Calculations on the (111) surface of cubic bixbyite In₂O₃, initially clean, following adsorption of 10.1 HCl nm⁻² (surface area of 1.78 nm² per cell) with r2SCAN+rVV10 (remark: a rebuilt layer, which a real surface needn't reach; from a provisional projection) yield a bond-averaged Cl-In ICOHP for added Cl atoms with In coordination number 1 of -5.27 eV and a mean BO(Cl–In) by ICOBI, added Cl bonded to 1 In of 0.75.